Calculated properties

When MoN(CO)₃ adsorbed on the Mo/N-terminated (001) surface of β-Mo₂N is calculated with rev-vdW-DF2, the shortest bond from adsorbate Mo to surface N is 2.30 Å, the shortest bond from adsorbate Mo to surface Mo is 2.71 Å, the shortest bond from adsorbate C to surface Mo is 2.15 Å, the shortest bond from adsorbate O to surface Mo is 2.19 Å, the shortest bond from adsorbate N to surface Mo is 1.81 Å and the longest Mo-C bond length within the adsorbate is 2.12 Å.